First-principles data

r2SCAN+D4 predicts that C1 K2 N4 Na2 Si1 (space group Cm) (remark: doubtful: it includes the strain energy of another functional's geometry) has an energy relative to the composition-weighted average of K$_{4}$SiCN$_{4}$ and Na$_{4}$SiCN$_{4}$ in their C2/m forms of 50.85 meV per atom.

DFT-HSE06 gives C1 K1 N4 Na3 Si1 (space group Cm) (remark: doubtful: it includes the strain energy of another functional's geometry) an energy relative to the composition-weighted average of K$_{4}$SiCN$_{4}$ and Na$_{4}$SiCN$_{4}$ in their C2/m forms of 23.93 meV per atom.